Simulation summary

[r2SCAN+rVV10] SnSiO₃(0001) (space group R3̄): semilocal ionization energy = 4.58 eV, semi-local DFT electron affinity (EA) = 2.79 eV